Calculated properties

| compound | case | theory | remark | IR band intensity per simulation cell (electric field along the surface normal) [km/mol] |
|---|---|---|---|---|
| α-cristobalite SiO₂(101) slab bearing 4.9 single silanols (≡Si-OH) per square nanometer of surface | band of the bend of OH bonded to Si (the 3rd highest in wavenumber of 3 such; one mode per cell) at the reacting site after the step O-H* + Mo(NtBu)2(NMe2)2 → O-Mo(NtBu)2(NMe2)* + HNMe2, lateral cell size 1.6 nm² | rev-vdW-DF2 | not checked against measurements; the product may have lower forms; less sure, as it couples to atoms that were held | 26 |
| NH₂/H-terminated Si(100)-(2×1) (one of each per dimer, all NH₂ on the same side of the dimer row) | band of the bend of NH bonded to Hf and Si (the higher in wavenumber of 2 such; one mode per cell) at the reacting site after the step N-H* + HfCl4 → N-HfCl3* + HCl, lateral cell size 1.2 nm² | rev-vdW-DF2 | not checked against measurements; the product may have lower forms | 27 |